Simulation summary

Calculations on oxygen interstitial near the interface between orthorhombic Hf0.5Zr0.5O2(100) and amorphous SiO2 (1.3 Å into the amorphous SiO2 from interface 1, bonded to 1 O + 1 Si at charge 0, bonded to 1 Hf + 1 Si at charge -2) with r2SCAN (remark: one site in one model; the same calculation in HSE06 missed its lab check) yield an effective correlation energy U_eff at charge state -1 of -0.93 eV.
Calculations on interstitial C close to the interfaces between SiO2 and both polar basal faces of 4H-SiC (model 3) (3.6 Å into the 4H-SiC from interface 2, the C face, (000-1), of 4H-SiC against SiO2, bonded to 1 C + 3 Si at charge +2, bonded to 1 C + 3 Si at charge -2) with TASK (remark: one site in one model; includes a wider rearrangement of the stack; its depth differs with its charge; the same calculation in HSE06 missed its lab check) yield an effective correlation energy U_eff at charge state 0 of 0.25 eV.
Calculations on near-interface oxygen vacancy in a-Y2O3/a-SiO2 (0.2 Å into the amorphous SiO2 from interface 1, at a site bonded to 2 Si + 1 Y) with TASK (remark: one site in one model; not converged with the cell's size; the same calculation in HSE06 missed its lab check) yield an effective correlation energy U_eff at charge state +1 of -1.49 eV.
With HISS, we obtain for a Ga vacancy near the HfO2/GaN(0001) interface (6.1 Å into the GaN from interface 1, the Ga face, (0001), of GaN against HfO2, at a site bonded to 4 N) (remark: one site in one model; a broken-symmetry spin state; the same calculation in HSE06 missed its lab check) an effective correlation energy U_eff at charge state 0 of 0.54 eV.